Simulation summary

DFT-r2SCAN gives Ti₂HfO₅ [Cm, #8] a near-Fermi-level density of states (DOS, window half-width ≈ 0.4 eV) of 0.332 states/eV per atom. r²SCAN+D3(BJ)-ATM+SOC gives ScB₅N₆ [P3m1, #156] (remark: doubtful) a near-Fermi-level density of states (DOS, window half-width ≈ 0.4 eV) of 0.099 states/eV per atom. AM05 gives Co₂TiRuSi₈ [Pmm2, #25] (lattice parameters set to Co₂NiRuSi₈ values) a near-Fermi-level density of states (DOS, window half-width ≈ 0.4 eV) of 0.394 states/eV per atom. DFT-PBE predicts that ordered Ta₀.₅Nb₀.₅N [Imm2, #44] has a near-Fermi-level density of states (DOS, window half-width ≈ 0.4 eV) of 0.089 states/eV per atom and a ΔE relative to the P-6m2 ordered structure (25% unlike pairs) of 0.515 meV/atom. DFT-PBE predicts that TaNbVN₃ [P3m1, #156] (at 6 GPa) has a near-Fermi-level density of states (DOS, window half-width ≈ 0.4 eV) of 0.296 states/eV per atom. WC predicts that TaNbW₂S₈ [Pm, #6] has a near-Fermi-level density of states (DOS, window half-width ≈ 0.4 eV) of 0.532 states/eV per atom. BLYP gives TaCuAl [Amm2, #38] (at 4 GPa) a near-Fermi-level density of states (DOS, window half-width ≈ 0.4 eV) of 0.562 states/eV per atom. DFT-PBEsol gives Mo₇RuN₈ [P-3m1, #164] (-0.5% isotropic strain within the (0001) plane) a near-Fermi-level density of states (DOS, window half-width ≈ 0.4 eV) of 0.475 states/eV per atom, an E_strain of 1.263 meV/atom and an average of the two in-plane principal stresses (tension taken as positive) of -3.721 GPa.